Simulation summary

Calculations on a Pca2_1 HfO2 (010) slab in vacuum (6 cation layers) (polar along c, 1 × (2 N in place of 3 O) on each face of the 26 Å² cell) with r2SCAN+rVV10 (remark: not checked against measurements) yield a surface stress f along the 5.04 Å cell axis (f > 0 for tension) of -1.32 N/m, a surface stress f⊥ (perpendicular to the 5.04 Å cell edge, positive for tension) of 2.30 N/m and a shear surface stress abs(f12) (axis 1 along the 5.04 Å lattice vector) of 5.37 N/m.